Computed values

HSE06 predicts that Ga1 I4 Li1 Tl2 [P2/m, monoclinic] has a calculated lowest direct bandgap of 2.01 eV, a calculated Eg^SOC of 1.72 eV and a calculated direct gap Eg,dir with spin-orbit coupling included of 1.81 eV.

r²SCAN predicts that Ga1 Rh9 W2 [P4/mmm, tetragonal] has a heat of formation of -0.32 eV atom⁻¹.